Calculated properties

## low-density amorphous structure of InGaZnO₄ at 5.24 grams per cubic centimetre, In atom (bonded to 6 O; 3.45 Å from the defect) at an O vacancy holding one H (charge -1; as H on metal; the missing O was bonded to 2 In and 2 Zn; nearest metals In at 1.7 Å, Zn at 1.8 Å, In at 2.1 Å, Zn at 2.3 Å and Ga at 3.4 Å)
LAK on r2SCAN geometries results
remark: such values missed their lab check, which had only other elements; a learned potential made the glass; it may ionize in a larger cell; metals trap two of the electrons, and in HSE06 such forms are almost never as stable as charge +1; the sign means little, as η is near 1
¹¹⁵In C_Q: 99 MHz